Task: estimate the r2SCAN meta-GGA result for CaBePH (P3m1, no. 156).
Answer: net moment 0.00 μB per atom

Task: estimate the r²SCAN+rVV10 result for CaBi2Cl2 (P-3m1, no. 164).
Answer: density 5.47 g/cm³, energy above competing phases 64 meV/atom and cohesive energy 3.61 eV/atom